Computed values

Calculations on lutetium sesquitelluride (Lu₂Te₃) [Fddd, no. 70] with HSE06 yield a calculated E_g^dir of 1.23 eV and a calculated energy gap including spin-orbit interaction of 0.87 eV.
With r2SCAN+rVV10, we obtain for the (110) surface plane of YIrCu [Imma, no. 74] a surface energy of 1.91 J m⁻².
Calculations on ordered Sn₀.₅Ge₀.₅O₂ [P-42₁m, no. 113] with r2SCAN+rVV10 yield a heat of formation of -1.89 eV per atom.
Calculations on K₂CuSb [Cmcm, no. 63] with r2SCAN yield a bulk modulus K of 20 GPa.
With HSE06 with spin-orbit coupling where it matters, at 300 K, we obtain for Ga₂GeSe [I-42d, no. 122] a hole density-of-states effective mass (HSE06) of 0.83 m_0.
Calculations on Hf2ZrN4 [Cmcm] with HSE06 with spin-orbit coupling where it matters, at 300 K yield a hole density-of-states effective mass (HSE06) of 1.28 m_0.
Calculations on MnFe₃Si₄ [R3, no. 146] with r2SCAN yield an elongation of the equilibrium morphology of 1, an ECS flatness of 1.01, an average surface energy γ_avg of the Wulff particle of 1.97 J m⁻², an energy of formation for a particle 5 nanometres in size of -0.113 eV per atom and a Wulff shape sphericity Ψ of 0.96.
Calculations on the (001) surface of Al12Pb [I4/mmm] with r2SCAN yield a surface energy of 0.80 J m⁻².
With r2SCAN+rVV10, we obtain for Ca₆Mg₂O [Fm-3m, no. 225] a heat of formation of -0.70 eV per atom.
With a learned potential, on slabs that it relaxed and DFT didn't, we obtain for NiSc₇Br₁₂ [R-3, no. 148] a mean surface energy γ of the equilibrium morphology (slabs relaxed by ML force field, not by DFT) of 0.32 J m⁻², an area fraction of the dominant facet family in the Wulff shape (MLIP-relaxed slabs, no DFT relaxation) of 65 %, a flatness of the Wulff construction from slabs optimized with a machine-learned interatomic potential and not with DFT of 1, an equilibrium morphology elongation (slabs optimised with an ML potential, not with DFT) of 1.89 and an equilibrium morphology sphericity (slabs optimised by ML potential, not by DFT) of 0.865.
With r2SCAN, we obtain for Pd₄₈AlP₁₅ [Cm, no. 8] a density ρ of 9.91 g/cm^3, a formation energy with respect to competing phases of 4 meV per atom, a cohesion energy of 4.44 eV per atom and a D(E_F) of 0.32 per eV per atom.
Calculations on NaSi₂N₃ [Cmc2₁, no. 36] with a fit to the RPA's screening (on r2SCAN's bands) yield a screening wavenumber of 1.41 Å⁻¹.
With the study of doping limits (r2SCAN, against HSE06's band edges), we obtain for Mg2TeO5 [C2/c] an upper limit of the Fermi level under n-type doping, measured down from the CBM of 0.55 eV and an E_pin(p-type) − E_VBM of 1.37 eV.
Calculations on CaAs2O6 [P-31m] with r2SCAN yield a density ρ of 4.58 g/cm^3, a formation energy with respect to competing phases of -79 meV per atom and a cohesion energy of 4.67 eV per atom.
With r2SCAN, we obtain for Ti₅Nb [Cm, no. 8] a largest atomic magnetic moment of 0.44 Bohr magnetons, a magnetisation μ_0M of 0.00 T and a magnitude of the spin polarisation P at the Fermi energy of 0.00 %.
With r2SCAN+rVV10, we obtain for KCuTe [P6₃/mmc, no. 194] an elongation of the equilibrium morphology of 1.01, an ECS flatness of 1, an average surface energy γ_avg of the Wulff particle of 0.47 J m⁻², an energy of formation for a particle 5 nanometres in size of -0.582 eV per atom and a Wulff shape sphericity Ψ of 0.94.
Calculations on FeIn₂₄As₇Te₂₄ [Cm, no. 8] with r2SCAN+rVV10 yield a density ρ of 5.69 g/cm^3 and a cohesion energy of 3.01 eV per atom.
Calculations on Cu₂SiTeSe₂ [Imm2, no. 44] with HSE06 yield a calculated bandgap energy of 0.94 eV.
With r2SCAN, we obtain for layered α-lithium aluminium oxide (spin-restricted) a calculated bandgap energy of 7.47 eV.
With HSE06, we obtain for Sr8Mn4Ge7SiO4S24 [Cm] a calculated bandgap energy of 3.52 eV.
With r2SCAN, we obtain for Zr₁₂Al₁₂C₄S [R3m, no. 160] (spin-restricted) a density ρ of 5.07 g/cm^3, a cohesion energy of 5.69 eV per atom and a D(E_F) of 0.467 per eV per atom.
With HSE06, we obtain for AgGeSiAs₃ [Cm, no. 8] a density ρ of 5.19 g/cm^3 and a formation energy with respect to competing phases of 74 meV per atom.
With the study of adsorption in HSE06+D4 (starting from r2SCAN's structures), we obtain for the (10-12) surface plane of YHf₂N₃ [P-3m1, no. 164] a H* adsorption energy ΔE_ads (hybrid DFT, HSE06+D4) of -0.65 eV.
With r2SCAN+U, we obtain for Zn₂Fe(PO₄)₂ [P2₁/c, no. 14] a mean atomic volume of 12.5 A^3/atom.
With derived from HSE06, and from the study of self-trapping (r2SCAN+rVV10, with the carrier's self-interaction removed), with any spin-orbit correction, we obtain for dicalcium stannate (Ca₂SnO₄) [Pbam, no. 55] a calculated conduction band minimum relative to the small hole polaron level, with any spin-orbit correction to E_g of 3.00 eV.
With r2SCAN, we obtain for Rh4Cu [R-3m] a bulk modulus K of 253 GPa.
Calculations on Ta₅W₃ [P4/mmm, no. 123] with r2SCAN yield a magnetic moment of 0.00 μB per atom.
With r2SCAN, we obtain for LaSbS3 [P212121] a calculated E_g^dir of 2.09 eV.
Calculations on the (100) surface of Co2Ge [Pnma] with r2SCAN yield a workfunction of 4.55 eV.
With r2SCAN, we obtain for the (130) surface plane of ZrTi₂N₄ [Cmcm, no. 63] a surface energy of 1.58 J m⁻².
With r2SCAN+rVV10, we obtain for Mg₃WO₆ [P2₁/c, no. 14] a mean atomic volume of 10.1 A^3/atom.
Calculations on clinopyroxene CaZnGe₂O₆ [C2/c, no. 15] with r2SCAN yield an elongation of the equilibrium morphology of 1.21, an ECS flatness of 1.26, a fractional area of the dominant set of symmetry-equivalent faces on the Wulff polyhedron of 51 %, an average surface energy γ_avg of the Wulff particle of 0.886 J m⁻², an energy of formation for a particle 5 nanometres in size of -2.061 eV per atom and a Wulff shape sphericity Ψ of 0.88.